Computed values

* Sn3Si3N8 [C2], Ga substituting for Si (site 2 of 2), 1 in 6: DFT-r2SCAN lattice parameter a 9.748 Å, b-axis length 7.115 Å, lattice parameter c 6.776 Å, mean dopant-site bond length (CN = 4) 1.986 Å, change in average atomic volume 1.663 %
* half-Heusler MgCuSb: DFT-r2SCAN lattice parameter a 6.186 Å; vs expt.: a = 6.164 Å (cubic)
* PdAu3Cu2Sn8 [Pm]: DFT-r2SCAN (remark: doubtful: the k-mesh, or the interpolation on it, may be too coarse) lattice parameter a 7.658 Å, b-axis length 4.430 Å
* Cd6S5Se [P2/m], Br substituting for S (site 3 of 3), 1 in 10: DFT-r2SCAN lattice parameter a 6.771 Å, b-axis length 3.914 Å, lattice parameter c 9.591 Å, mean dopant-site bond length (CN = 6) 2.943 Å, change in average atomic volume 2.187 %